Simulation summary

We ran r2SCAN on HSE06 geometries on N at the O position (N(O)) in cubic yttrium oxide [Ia-3] (charge +2, spin 1/2, about C1 symmetry, nucleus: N with 1 O at 1.38 Å and 3 Y at 2.30 to 2.58 Å, part of the defect and with the most spin) (remark: in a test radical the isotropic part was over 25% off the all-electron value) and found that its isotropic part of the nitrogen-14 hyperfine tensor is 43.0 MHz and its ¹⁴N anisotropic hyperfine constant b (A∥ = a + 2b) is 35.0 MHz.
We ran HSE06 on an Al antisite on the N site (Al(N)) in w-aluminum nitride (charge +3, spin 1/2, about C1 symmetry, nucleus: N with 4 Al at 1.81 to 1.89 Å, 3.07 Å from the atom with the most spin) (remark: this charge is never the stable one) and found that its isotropic part of the nitrogen-14 hyperfine tensor is 16.3 MHz, its ¹⁴N anisotropic hyperfine constant b (A∥ = a + 2b) is 3.14 MHz, its e²Qq/h (¹⁴N) is 0.52 MHz, its EFG asymmetry parameter η is 0.58, its Voronoi atomic spin population ρ is 0.065 electrons and its site-projected net spin of s character (PAW sphere) is 0.006 electrons.